With DFT-LDA, we obtain for lithium and hafnium co-doped AlN, hexagonal BN-like polymorph with planarity enforced, 12.5% and 25% of cation sites respectively (zero pressure, one Al30Hf12Li6N48 SQS) (remark: not checked against measurements) a cell parameter a of 3.425 angstrom and a unit-cell parameter c of 4.226 angstrom.

Calculations on a Zn atom (bonded to 3 O; 3.08 Å from the defect) at interstitial H (charge +1; as a hydroxyl; nearest metals Zn at 2.4 Å, Zn at 2.4 Å, In at 2.5 Å, In at 2.6 Å and In at 2.7 Å) in amorphous indium gallium zinc oxide with an atomic ratio of In:Ga:Zn = 2:1:3 with LAK on r2SCAN geometries (remark: such values missed their lab check; a learned potential made the glass) yield a ⁶⁷Zn quadrupolar coupling constant C_Q of 49.1 MHz.